DFT results

Ta3Mo [I4/mmm], (100) surface, 6.9 Å film | PBEsol | surface energy γ 2.79 J/m^2
D019 Ti3In(10-10) slab [P6_3/mmc, no. 194], 15.2-Å-thick slab | HSE06 (remark: doubtful: it includes the strain energy of another functional's geometry) | surface energy γ 1.90 J/m^2
Zr2Ni3Sn2(11-20) slab [R3m, no. 160], 10.9-Å-thick slab | HISS (remark: doubtful: it includes the strain energy of another functional's geometry) | surface energy γ 1.92 J/m^2
Sc2FeAl4Ge2(001) slab [I4/mmm, no. 139], 9.4-Å-thick slab | HSE06 (remark: doubtful: it includes the strain energy of another functional's geometry) | surface energy γ 0.84 J/m^2
Hg3Zn2Te5(100) slab [Imm2, no. 44], 8.9-Å-thick slab | HSE12s (remark: doubtful: it includes the strain energy of another functional's geometry) | surface energy γ 0.18 J/m^2
La4Ag3Cu(110) slab [P4/mmm, no. 123], 7.8-Å-thick slab | HSE06 (remark: doubtful: it includes the strain energy of another functional's geometry) | surface energy γ 0.80 J/m^2
WPtNi(110) slab [I4mm, no. 107], 5.8-Å-thick slab | PBEsol | surface energy γ 2.97 J/m^2
HfCu2Si2(100) slab [I4/mmm, no. 139], 7.4-Å-thick slab | HSE06 (remark: doubtful: it includes the strain energy of another functional's geometry) | surface energy γ 1.89 J/m^2
RbKCaH4 [I4mm], (100) surface, 8.8 Å film | PET-OMAD-S (machine-learned potential) | surface energy γ 0.28 J/m^2
Zr2WGe2(100) slab [P4/mbm, no. 127], 13.6-Å-thick slab | BLYP (remark: doubtful: it includes the strain energy of another functional's geometry) | surface energy γ 1.46 J/m^2
CaYRhGa(010) slab [Amm2, no. 38], 8.1-Å-thick slab | HSE06 (remark: doubtful: it includes the strain energy of another functional's geometry) | surface energy γ 0.88 J/m^2
SrCoO6At(11-20) slab [P312, no. 149], 5.2-Å-thick slab | SCAN (remark: doubtful: it includes the strain energy of another functional's geometry) | surface energy γ 0.83 J/m^2
Rh2Zn [I4/mmm], (001) surface, 21.9 Å film | r2SCAN | surface energy γ 2.76 J/m^2
Ti3Ir2Ge3(10-10) slab [P-62m, no. 189], 6.1-Å-thick slab | optB88-vdW (remark: doubtful: it includes the strain energy of another functional's geometry) | surface energy γ 2.04 J/m^2
Ga2AlN3(110) slab [C222_1, no. 20], 4.2-Å-thick slab | LDA (remark: doubtful: it includes the strain energy of another functional's geometry) | surface energy γ 3.66 J/m^2
CaPt2GeSi(100) slab [P4/nmm, no. 129], 10.6-Å-thick slab | r2SCAN | surface energy γ 0.93 J/m^2
HfMoSb4(010) slab [Cm, no. 8], 9.0-Å-thick slab | PET-MAD-S 1.6 (machine-learned potential) | surface energy γ 1.26 J/m^2
Ti3TaC2N2 [R-3m], (11-20) surface, 7.6 Å film | r2SCAN+SOC (remark: doubtful: it includes the strain energy of another functional's geometry) | surface energy γ 3.30 J/m^2
Ni3Cu2Al(0001) slab [P-3m1, no. 164], 12.3-Å-thick slab | HSE06 (remark: doubtful: it includes the strain energy of another functional's geometry) | surface energy γ 2.03 J/m^2
MgMnAu2(110) slab [P4/mmm, no. 123], 9.1-Å-thick slab | HSE06 (remark: doubtful: it includes the strain energy of another functional's geometry) | surface energy γ 0.93 J/m^2
CeCrS3(010) slab [Pnma, no. 62], 5.6-Å-thick slab | PBEsol | surface energy γ 0.99 J/m^2
RbSbF3Br(010) slab [P-1, no. 2], 13.6-Å-thick slab | r2SCAN+D4 (remark: doubtful: it includes the strain energy of another functional's geometry) | surface energy γ 0.21 J/m^2
Sc3Ru2Ir [P4/mmm], (110) surface, 9.0 Å film | PBEsol | surface energy γ 2.15 J/m^2
MnNiCu2 [I4/mmm], (100) surface, 3.5 Å film | PBEsol | surface energy γ 2.06 J/m^2
ScRhAu2(100) slab [I-4m2, no. 119], 8.1-Å-thick slab | HSE06 (remark: doubtful: it includes the strain energy of another functional's geometry) | surface energy γ 1.54 J/m^2
TaWSi4 [P4/mmm], (101) surface, 12.0 Å film | HSE06 (remark: doubtful: it includes the strain energy of another functional's geometry) | surface energy γ 2.40 J/m^2
TiAl(001) slab [I4_1/amd, no. 141], 8.7-Å-thick slab | r2SCAN | surface energy γ 1.76 J/m^2
ZrPd6Au2(100) slab [C2/m, no. 12], 4.2-Å-thick slab | PBEsol | surface energy γ 1.86 J/m^2
PtNi2(010) slab [C2/m, no. 12], 3.7-Å-thick slab | HSE06 (remark: doubtful: it includes the strain energy of another functional's geometry) | surface energy γ 1.82 J/m^2
CuHgO2(010) slab [C2/m, no. 12], 9.0-Å-thick slab | r2SCAN | surface energy γ 1.38 J/m^2
HfAs(001) slab [Cmcm, no. 63], 4.4-Å-thick slab | PET-MAD-S 1.6 (machine-learned potential) | surface energy γ 1.39 J/m^2
V7Co(100) slab [I4/mmm, no. 139], 4.1-Å-thick slab | PBEsol | surface energy γ 2.84 J/m^2